Computed values

| Formula | Space group | Case | Functional | Remark | E_surf [J m⁻²] |
|---|---|---|---|---|---|
| Ag₂TlAsS₄(0 0 1) slab | I222 | 12.1 Å thick film | PET-MAD-S 1.6 (machine-learned potential) | - | 0.19 |
| Zr₆NO₂(0 0 1) slab | Pnnm | 14.6 Å thick film | vdW-DF2 | doubtful: it includes the strain energy of another functional's geometry | 1.53 |
| IrRhZnSi(1 1 0) slab | F4̄3m | 6.3 Å thick film | DFT-HSE06 | doubtful: it includes the strain energy of another functional's geometry | 1.49 |
| RuPt(1 1 0) slab | P4/nmm | 3.8 Å thick film | DFT-r2SCAN | - | 2.59 |
| YVGe(1 0 0) slab | P4/nmm | 3.9 Å thick film | DFT (LDA) | doubtful: it includes the strain energy of another functional's geometry | 1.89 |
| Ga₅AlP₄As₂(0 1 0) slab | Cm | 11.7 Å thick film | DFT (LDA) | doubtful: it includes the strain energy of another functional's geometry | 0.86 |
| MgHf4InN2 | P-6m2 | (11-20) surface, 4.8 Å film | PET-OMat-S (machine-learned potential) | - | 1.64 |
| CaYO₂Cl(0 1 0) slab | C2/m | 3.9 Å thick film | SevenNet-l3i5 (machine-learned potential) | - | 0.66 |
| MgGeSb₂(112̄0) slab | P3m1 | 6.6 Å thick film | PET-OMAD-S (machine-learned potential) | - | 0.32 |
| NaBC(112̄0) slab | P6₃/mmc | 8.4 Å thick film | DFT-PBEsol | - | 1.50 |
| Ta₅VMo₄(1 0 1) slab | P4/mmm | 9.4 Å thick film | DFT-r2SCAN | - | 3.32 |
| EuNiGe₃(1 0 0) slab | I4mm | 4.3 Å thick film | DFT-HSE06 | doubtful: it includes the strain energy of another functional's geometry | 0.90 |
| Ti₂TaMo₂(0001) slab | R3̄m | 4.6 Å thick film | r²SCAN+SOC | - | 2.33 |
| Sc2S2Te | Immm | (010) surface, 12.6 Å film | DFT-HSE06 | - | 0.37 |
| BeZn₃Se₄(112̄0) slab | R3m | 5.8 Å thick film | DFT-r2SCAN | - | 0.44 |
| MgIn2 | C2/c | (001) surface, 13.7 Å film | DFT-PBEsol | - | 0.65 |